Formula  Symmetry  Case  Functional  Remark  Result
δ-Pd2Al3 (10-10)  -  10.9 Å film  hybrid DFT (HSE06)  doubtful: it includes the strain energy of another functional's geometry  surface energy 1.91 J/m2
LiFePO4  No. 63  Ga-on-Fe substitution, 1 in 4  r2SCAN+rVV10  doubtful: the reference from which the result counts may be unsound  substitution energy E_sub 1.00 eV
LaAgCuGe2  No. 119  neutral La vacancy defect, 25-atom cell, from the pure elements  DFT (LDA)  doubtful: it includes the strain energy of another functional's geometry  defect formation enthalpy ΔHf 4.74 eV
Mg6SeS2Te3  No. 157  -  DFT (PBEsol)  -  conduction-band effective mass 0.22 m0
ordered Ga0.75Al0.25P0.5Sb0.5  No. 35  -  hybrid DFT (HSE06)  -  theoretical maximum gap around the Fermi energy 0.957 eV; theoretical electronic gap between occupied and empty levels 0.957 eV
ordered Zr0.5Ti0.5N  No. 5  Sn-on-Ti substitution (site 2 of 3), 1 in 8  DFT (PBEsol)  -  electronic DOS in a window of about ±0.4 eV centered on the Fermi energy 0.396 states/eV per atom
GdOs2Si2 (100)  No. 139  4.1 Å film  DFT (PBEsol)  doubtful: the result may have an error that comes from the set-up or the analysis  highest spin magnetic moment among all atomic sites 6.893 Bohr magnetons
BaLaAl2O6  No. 225  K-on-La substitution, 1 in 4  TM  doubtful: the average over energy may be far from the value at the Fermi level itself, and can even change the other way  electronic DOS in a window of about ±0.4 eV centered on the Fermi energy 0.709 states/eV per atom
GdCuO3  R-3c  -  PBEsol+SOC  -  electronic DOS in a window of about ±0.4 eV centered on the Fermi energy 0.278 states/eV per atom; highest spin magnetic moment among all atomic sites 6.743 Bohr magnetons; highest atom-resolved orbital moment mL in absolute value 0.016 Bohr magnetons
Sc4AgZn  P4/mmm  (110) surface, 4.6 Å film  r2SCAN+rVV10  -  electronic DOS in a window of about ±0.2 eV centered on the Fermi energy 1.050 states/eV per atom
Ag5InSn  No. 15  Hg-on-In substitution, 1 in 4  OFR2  doubtful: it includes the strain energy of another functional's geometry  substitution energy E_sub 0.20 eV
CaV2O6 (001)  No. 15  11.1 Å film  r2SCAN+D3(BJ)  -  ionization potential 7.08 eV
La3Ag2Al4  -  (001)-cut slab, about 8 Å thick (on the ordered crystal's own axes), with Zn for the outermost Al  HSE12s  -  electronic DOS in a window of about ±0.2 eV centered on the Fermi energy 0.720 states/eV per atom
half-Heusler HfRhAs  -  Y-on-Hf substitution, 1 in 8  DFT (r2SCAN)  -  unit-cell edge length a 6.076 angstrom; ⟨d⟩ from the doped site to its 4 NNs 2.724 angstrom; lattice volume change on a per-atom basis 1.596 %
Hf2ZrSn2S10  No. 8  -  DFT (LDA)  -  theoretical direct band gap 0.631 eV
Na2NiH4  No. 139  neutral Li interstitial, 35-atom cell, from the pure elements  DFT (LDA)  doubtful: it includes the strain energy of another functional's geometry  defect formation enthalpy ΔHf 0.91 eV
MoSSe  No. 58  Cl-on-Se substitution, 1 in 8  r2SCAN+D3(BJ)  -  unit-cell edge length a 5.582 angstrom; unit cell dimension b 12.69 angstrom; length of lattice vector c 3.235 angstrom; ⟨d⟩ from the doped site to its 3 NNs 2.533 angstrom; lattice volume change on a per-atom basis -0.520 %
NbSnTe3Se  No. 6  -  hybrid DFT (HSE06)  -  electronic DOS in a window of about ±0.4 eV centered on the Fermi energy 0.289 states/eV per atom
Ag5Cu3 (11-20)  No. 160  4.2 Å film  EV93  -  vacuum work function 3.60 eV
CuAl2-type Ta2Ni  I4/mcm  As substituting for Ni, 1 in 8  r2SCAN+rVV10  -  substitution energy E_sub -1.14 eV
Cu2GeS3  No. 36  -  DFT (PBEsol)  doubtful  hole effective mass (harmonic mean over directions) 0.458 m0
W4Mn  No. 87  -  HISS  -  electronic DOS in a window of about ±0.2 eV centered on the Fermi energy 0.475 states/eV per atom; spin polarisation in the vicinity of the Fermi level -3.58 %; highest spin magnetic moment among all atomic sites 3.874 Bohr magnetons
Heusler ZrNi2In  No. 225  -  DFT (PBEsol)  -  electronic DOS in a window of about ±0.4 eV centered on the Fermi energy 0.733 states/eV per atom
PbSnSe2  R-3m  (11-20) surface, 4.3 Å film  hybrid DFT (HSE06)  doubtful: it includes the strain energy of another functional's geometry  surface energy 0.14 J/m2
L12 CoPt3 (111)  -  8.8 Å film  SCAN+rVV10  doubtful: it includes the strain energy of another functional's geometry  surface energy 1.65 J/m2
WO3  No. 221  Ag-on-W substitution, 1 in 8  DFT (PBEsol)  doubtful: the cell isn't fully relaxed  substitution energy E_sub 12.68 eV
CdAtCl  No. 5  -  hybrid DFT (HSE06)  -  hole effective mass (harmonic mean over directions) 1.752 m0; ΔH_mix relative to CdAt2 (I-42d) and CdCl2 (I-42d) 4.532 meV atom⁻¹
RbTbS2  No. 166  -  DFT (r2SCAN)  -  highest spin magnetic moment among all atomic sites 5.810 Bohr magnetons
SrAu3Sn2  No. 2  neutral Sn vacancy defect (8-fold site), 24-atom cell, from the pure elements  hybrid DFT (HSE06)  doubtful: it includes the strain energy of another functional's geometry  defect formation enthalpy ΔHf 1.27 eV
AuIn2  No. 140  -  GAM  -  electronic DOS in a window of about ±0.4 eV centered on the Fermi energy 0.394 states/eV per atom
V2CoAl  No. 139  neutral vanadium vacancy defect (next to 5 Al, 4 Co and 5 V), 32-atom cell  EV93  -  electronic DOS in a window of about ±0.4 eV centered on the Fermi energy 0.879 states/eV per atom; spin polarisation in the vicinity of the Fermi level 3.25 %; highest spin magnetic moment among all atomic sites 0.578 Bohr magnetons
TiNi4Al5  P4/mmm  -  r2SCAN+rVV10  doubtful: it includes the strain energy of another functional's geometry  heat of formation -0.63 eV/atom